First-principles data

[r2SCAN+U] Ca3 Fe2 O14 Si4 [P21/c]: largest atom-resolved magnetic moment = 3.87 μB, saturation magnetization = 0.00 T, E(lowest non-FM order) − E(FM) = -6 meV per magnetic atom
[HSE06 hybrid DFT] LiLaTiO4 [P4/nmm]: magnetization M = 0.00 μB per atom
[r2SCAN meta-GGA] Mn1 O20 Ru4 Sr10 [I4/mmm]: shear elastic modulus = 79 GPa, E = 200 GPa
[RPBE] (02-21) Ca1 Mg2 Ni9 surface [R-3m]: adsorption energy of atomic oxygen at the GGA-RPBE level = -0.98 eV, DFT-RPBE CO adsorption energy = -1.98 eV, DFT-RPBE adsorption energy of atomic oxygen minus that of CO = 1.00 eV
[r2SCAN meta-GGA] Al1 Ca2 P3 Pt7 [I-4m2]: ΔEf = -1.01 eV per atom
[r2SCAN meta-GGA] Fe1 Lu8 O32 Y7 [Cm]: bulk modulus K = 164 GPa
[the study of doping limits (r2SCAN+rVV10, against HSE06's band edges)] Au1 Sb1 Sr2 [Fm-3m]: depth of the n-type pinning level below the bottom of the conduction band = -0.25 eV, p-type doping limit relative to the valence band maximum = 0.24 eV
[r2SCAN meta-GGA] (31-1) Ca1 Ga4 O7 surface [C2/c] (remark: on (31−1), with the saddle 0.89 eV below the gas): dissociative adsorption barrier of gas-phase H2O with the functional used in this calculation = 0.00 eV
[r2SCAN meta-GGA] Hf4 Mg1 N5 [I4/m]: shear elastic modulus = 183 GPa, E = 444 GPa
[r2SCAN meta-GGA] L12 Pd3Au [Pm-3m]: bulk modulus K = 174 GPa
[r2SCAN meta-GGA] As1 Cu1 Ge1 Se1 [R3m]: shear elastic modulus = 32 GPa, E = 83 GPa
[r2SCAN+rVV10] Au1 In31 Sb32 [P-43m]: density = 5.76 g/cm3, E_hull (compound itself excluded from the hull) = 16 meV atom⁻¹, atomization energy per atom = 2.92 eV per atom, density of states at the Fermi level = 0.23 per eV per atom